DFT results

Task: estimate the r²SCAN+rVV10 result for Ba3Al2Te6 in C2/c.
Answer: average volume per atom 37 Å3/atom

Task: estimate the r2SCAN result for Li7Ge2 in P-3m1.
Answer: average volume per atom 15 Å3/atom

Task: estimate the PBEsol result for cubic Al3Ir4Mg in Im-3m.
Answer: average volume per atom 14 Å3/atom

Task: estimate the r2SCAN result for trigonal SnCu2CaP2 in P-3m1.
Answer: average volume per atom 19 Å3/atom

Q: What does r2SCAN give for Na2As2SeS3 in P1?
A: The average volume per atom is 25 Å3/atom.

Q: What does r2SCAN give for hexagonal MoVN2 in P6_3/mmc?
A: The average volume per atom is 10 Å3/atom.

Task: estimate the HSE06 result for Ba2LuBiO6 in R-3.
Answer: average volume per atom 15 Å3/atom

Q: What does r²SCAN+rVV10 give for monoclinic ZnSi3P4 in P2/m?
A: The average volume per atom is 21 Å3/atom.

Task: estimate the r2SCAN result for cubic BeRaO2 in Fd-3m.
Answer: average volume per atom 13 Å3/atom

Q: What does r2SCAN give for orthorhombic CdLiNaO2 in I2_12_12_1?
A: The average volume per atom is 13 Å3/atom.

Task: estimate the r2SCAN result for Rh2H3 in R3m.
Answer: average volume per atom 8 Å3/atom

Q: What does PBEsol give for cubic InNbTi2 in Fm-3m?
A: The average volume per atom is 17 Å3/atom.